{"compound": "Ga7P5As2", "space_group": "R3m, rhombohedral", "system": "cell parameters taken from Al7P5As2", "method": "DFT-PBEsol", "wavenumber of the lowest-lying optical phonon at the Brillouin zone centre (negative if imaginary) [1/cm]": 40.42}
{"compound": "SrYIr4", "space_group": "F-43m, cubic", "method": "DFT-PBEsol", "wavenumber of the lowest-lying optical phonon at the Brillouin zone centre (negative if imaginary) [1/cm]": 70.81}
{"compound": "Mg3CdTe4", "space_group": "P-43m, cubic", "system": "uniaxial strain ε = -1.5% along [111]", "method": "DFT-r2SCAN", "wavenumber of the lowest-lying optical phonon at the Brillouin zone centre (negative if imaginary) [1/cm]": 45.19, "lattice thermal conductivity (κ_xx + κ_yy + κ_zz)/3 at 300 K [W/m-K]": 7.261, "lattice thermal conductivity perpendicular to the c axis at 300 K [W/m-K]": 7.309, "c-axis component of the lattice thermal conductivity tensor at 300 K [W/m-K]": 7.164, "average κ_L at 300 K (isotopically pure) [W/m-K]": 7.471}
{"compound": "wurtzite beryllium monoxide", "system": "uniaxial strain ε = -1% along [1-100]", "method": "DFT-PBEsol", "wavenumber of the lowest-lying optical phonon at the Brillouin zone centre (negative if imaginary) [1/cm]": 321.3, "average high-frequency dielectric constant": 3.129, "directionally averaged long-wavelength refractive index": 1.769, "experiment": "unstrained BeO (P63mc): electronic permittivity = 2.95 (square of refractive index), refractive index = 1.71 (average index)"}
{"compound": "half-Heusler ScRhTe", "system": "+0.75% equibiaxial strain in (001)", "method": "DFT-r2SCAN", "wavenumber of the lowest-lying optical phonon at the Brillouin zone centre (negative if imaginary) [1/cm]": 164.4}
{"compound": "LaGe5", "space_group": "Immm, orthorhombic", "method": "DFT-r2SCAN", "wavenumber of the lowest-lying optical phonon at the Brillouin zone centre (negative if imaginary) [1/cm]": 74.74}
{"compound": "MgLaCu2", "space_group": "Fm-3m", "method": "DFT-r2SCAN", "wavenumber of the lowest-lying optical phonon at the Brillouin zone centre (negative if imaginary) [1/cm]": 49.67}
{"compound": "MgIr2Sn2", "space_group": "P-3m1, trigonal", "system": "+1.5% equibiaxial strain in (11-20)", "method": "DFT-PBEsol", "wavenumber of the lowest-lying optical phonon at the Brillouin zone centre (negative if imaginary) [1/cm]": 71.59}
{"compound": "Al3PAs2", "space_group": "Pmm2, orthorhombic", "method": "DFT-r2SCAN", "wavenumber of the lowest-lying optical phonon at the Brillouin zone centre (negative if imaginary) [1/cm]": 74.67, "lattice thermal conductivity (κ_xx + κ_yy + κ_zz)/3 at 300 K [W/m-K]": 49.34, "average κ_L at 300 K (isotopically pure) [W/m-K]": 49.34}
{"compound": "LiZn2InSe4", "space_group": "I-42m", "method": "DFT-r2SCAN", "wavenumber of the lowest-lying optical phonon at the Brillouin zone centre (negative if imaginary) [1/cm]": 68.16}
{"compound": "V3Fe", "space_group": "Pm-3n, cubic", "system": "-1.5% equibiaxial strain in (001)", "method": "PET-OMat-S (machine-learned potential)", "wavenumber of the lowest-lying optical phonon at the Brillouin zone centre (negative if imaginary) [1/cm]": 182.9}
{"compound": "Ag2HgGeTe4", "space_group": "I-4, tetragonal", "method": "MACE-MPA-0 (machine-learned potential)", "wavenumber of the lowest-lying optical phonon at the Brillouin zone centre (negative if imaginary) [1/cm]": 27.45}